Simulation summary

rock-salt VN (space group Fm-3m); r2SCAN; ρ<sub>calc</sub> 6.05 g cm⁻³; cohesive energy 5.95 eV atom⁻¹; electronic DOS g(E<sub>F</sub>) 0.801 per eV per atom [expt.: density 6.04 g/cm³ (B1 rock-salt, directly measured, not X-ray), cohesive energy 6.25 eV per atom (rock-salt)]
Ga1 N4 Ti8 (space group I4/m, No. 87); r2SCAN; ρ<sub>calc</sub> 5.20 g cm⁻³; formation energy with respect to competing phases 49 meV per atom; cohesive energy 5.96 eV atom⁻¹; electronic DOS g(E<sub>F</sub>) 0.51 per eV per atom
Al2 La5 Ru3 (space group I2<sub>1</sub>3, No. 199), nonmagnetic calculation; r2SCAN; ρ<sub>calc</sub> 7.09 g cm⁻³; cohesive energy 5.05 eV atom⁻¹; electronic DOS g(E<sub>F</sub>) 0.644 per eV per atom
beta-lithium orthophosphate; r2SCAN; ρ<sub>calc</sub> 2.51 g cm⁻³; formation energy with respect to competing phases -151 meV per atom; cohesive energy 5.02 eV atom⁻¹ [expt.: density 2.46 g/cm³ (lithiophosphate, measured specific gravity)]
Li12 Pa3 Se16 W1 (space group P1, No. 1); r2SCAN; ρ<sub>calc</sub> 5.35 g cm⁻³; formation energy with respect to competing phases 41 meV per atom; cohesive energy 4.06 eV atom⁻¹
Al1 Pt6 Tb2 (space group C2/m, No. 12); r2SCAN+rVV10; ρ<sub>calc</sub> 15.73 g cm⁻³; formation energy with respect to competing phases 7 meV per atom; electronic DOS g(E<sub>F</sub>) 0.42 per eV per atom
Cl1 Co1 Th1 (space group R-3m, No. 166); r2SCAN+rVV10; ρ<sub>calc</sub> 7.78 g cm⁻³; formation energy with respect to competing phases 9 meV per atom; cohesive energy 5.37 eV atom⁻¹; electronic DOS g(E<sub>F</sub>) 0.18 per eV per atom
Ba1 O6 Pb1 Ti2 (space group Amm2, No. 38); r2SCAN; ρ<sub>calc</sub> 6.83 g cm⁻³; formation energy with respect to competing phases 3 meV per atom; cohesive energy 6.10 eV atom⁻¹
Ca1 Cd1 Ge1 (space group P-62m, No. 189); r2SCAN; ρ<sub>calc</sub> 5.43 g cm⁻³; formation energy with respect to competing phases -62 meV per atom; cohesive energy 2.92 eV atom⁻¹; electronic DOS g(E<sub>F</sub>) 0.04 per eV per atom
Cu6 Nb1 S8 Ta1 (space group P-4m2, No. 115); r2SCAN; ρ<sub>calc</sub> 4.58 g cm⁻³; formation energy with respect to competing phases 0 meV per atom; cohesive energy 4.56 eV atom⁻¹
FeB-type zirconium monosilicide; r2SCAN; ρ<sub>calc</sub> 5.61 g cm⁻³; formation energy with respect to competing phases -102 meV per atom; cohesive energy 6.16 eV atom⁻¹; electronic DOS g(E<sub>F</sub>) 0.22 per eV per atom [expt.: density 5.56 g/cm³ (B27 orthorhombic)]
Al1 Co3 Tc2 (space group Cmmm, No. 65), nonmagnetic calculation; r2SCAN; ρ<sub>calc</sub> 9.22 g cm⁻³; cohesive energy 5.02 eV atom⁻¹; electronic DOS g(E<sub>F</sub>) 0.893 per eV per atom
Al1 B3 Sc1 (space group R-3m, No. 166); r2SCAN; ρ<sub>calc</sub> 3.39 g cm⁻³; formation energy with respect to competing phases 70 meV per atom; cohesive energy 5.79 eV atom⁻¹; electronic DOS g(E<sub>F</sub>) 0.21 per eV per atom
NiCo3O8 (space group R-3m); r2SCAN+U+rVV10; ρ<sub>calc</sub> 5.10 g cm⁻³; formation energy with respect to competing phases 189 meV per atom
Si1 Te5 Y5 (space group C2/m, No. 12); r2SCAN+rVV10; ρ<sub>calc</sub> 5.48 g cm⁻³; formation energy with respect to competing phases 0 meV per atom; cohesive energy 5.11 eV atom⁻¹; electronic DOS g(E<sub>F</sub>) 0.22 per eV per atom
Ni4HgSb12 (space group Im-3); r2SCAN+rVV10; ρ<sub>calc</sub> 8.10 g cm⁻³; formation energy with respect to competing phases 16 meV per atom; cohesive energy 3.28 eV atom⁻¹; electronic DOS g(E<sub>F</sub>) 0.55 per eV per atom
Ge5 Ni3 Sc2 (space group Cmc2<sub>1</sub>, No. 36); r2SCAN; ρ<sub>calc</sub> 6.92 g cm⁻³; formation energy with respect to competing phases 55 meV per atom; cohesive energy 4.65 eV atom⁻¹; electronic DOS g(E<sub>F</sub>) 0.33 per eV per atom
Cu1 Sb3 Ti2 (space group P-4m2, No. 115); r2SCAN; ρ<sub>calc</sub> 7.34 g cm⁻³; formation energy with respect to competing phases 70 meV per atom; cohesive energy 3.80 eV atom⁻¹; electronic DOS g(E<sub>F</sub>) 0.61 per eV per atom
tungsten digermanide (space group I4/mmm, No. 139); r2SCAN; ρ<sub>calc</sub> 12.10 g cm⁻³; formation energy with respect to competing phases 127 meV per atom; cohesive energy 5.12 eV atom⁻¹; electronic DOS g(E<sub>F</sub>) 0.19 per eV per atom [expt.: density 12.1 g/cm³ (MoSi2 type, X-ray density, Ge-rich limit of homogeneity range, X-ray powder diffraction)]
Bi2 P1 Sc3 (space group P-3m1, No. 164); r2SCAN; ρ<sub>calc</sub> 6.73 g cm⁻³; cohesive energy 4.42 eV atom⁻¹; electronic DOS g(E<sub>F</sub>) 0.267 per eV per atom
Sb4 Se7 Si1 (space group P-3m1, No. 164); HSE06+D3; ρ<sub>calc</sub> 6.08 g cm⁻³; formation energy with respect to competing phases 118 meV per atom
Li2 Se3 Sn2 (space group C2/m, No. 12); r2SCAN; ρ<sub>calc</sub> 4.67 g cm⁻³; formation energy with respect to competing phases 47 meV per atom
HfGeTe3 (space group Pnma); r2SCAN; ρ<sub>calc</sub> 6.29 g cm⁻³; formation energy with respect to competing phases 30 meV per atom; cohesive energy 4.00 eV atom⁻¹
Au8 Ta1 (space group I4/mmm, No. 139); r2SCAN; ρ<sub>calc</sub> 18.23 g cm⁻³; formation energy with respect to competing phases 78 meV per atom; cohesive energy 3.88 eV atom⁻¹; electronic DOS g(E<sub>F</sub>) 0.39 per eV per atom
terbium metaborate (space group Pbcn, No. 60); r2SCAN; ρ<sub>calc</sub> 4.88 g cm⁻³; formation energy with respect to competing phases 26 meV per atom
TaSe2 (space group P63/mmc); vdW-DF-cx; ρ<sub>calc</sub> 8.84 g cm⁻³; formation energy with respect to competing phases -52 meV per atom; electronic DOS g(E<sub>F</sub>) 0.83 per eV per atom [expt.: density 8.66 g/cm³ (2H)]
Sb1 Sc5 Te4 (space group R-3m, No. 166); r2SCAN+rVV10; ρ<sub>calc</sub> 5.60 g cm⁻³; formation energy with respect to competing phases -1 meV per atom; cohesive energy 4.70 eV atom⁻¹; electronic DOS g(E<sub>F</sub>) 0.60 per eV per atom
O1 S2 Sm2 (space group P2<sub>1</sub>/c, No. 14); HSE06; ρ<sub>calc</sub> 6.16 g cm⁻³; formation energy with respect to competing phases 4 meV per atom
orthorhombic SrIrO<sub>3</sub>; r2SCAN; ρ<sub>calc</sub> 8.85 g cm⁻³; formation energy with respect to competing phases 51 meV per atom; cohesive energy 5.28 eV atom⁻¹; electronic DOS g(E<sub>F</sub>) 0.40 per eV per atom
Ga5 Mn2 Ti1 (space group I4/mmm, No. 139); r2SCAN; ρ<sub>calc</sub> 7.19 g cm⁻³; formation energy with respect to competing phases 10 meV per atom; cohesive energy 3.47 eV atom⁻¹; electronic DOS g(E<sub>F</sub>) 0.32 per eV per atom
La1 Si3 Ta1 (space group P6<sub>3</sub>/mmc, No. 194); r2SCAN; ρ<sub>calc</sub> 6.92 g cm⁻³; formation energy with respect to competing phases 15 meV per atom; cohesive energy 5.82 eV atom⁻¹; electronic DOS g(E<sub>F</sub>) 0.48 per eV per atom
Ca2 Cd1 N2 (space group I4/mmm, No. 139); optB86b-vdW; ρ<sub>calc</sub> 4.33 g cm⁻³; formation energy with respect to competing phases -5 meV per atom; electronic DOS g(E<sub>F</sub>) 0.07 per eV per atom